{"compound": "Ba2Bi3", "space_group": "Immm", "method": "r2SCAN+D3(BJ)", "N(E) within ~0.2 eV of EF [states/eV per atom]": 0.419}
{"compound": "Rh7Ga", "space_group": "Fm-3m", "system": "+2.4% uniaxial strain along [001]", "method": "mBEEF", "N(E) within ~0.2 eV of EF [states/eV per atom]": 0.968, "strain energy [meV per atom]": 6.331, "uniaxial stress (tension positive) [GPa]": 6.463}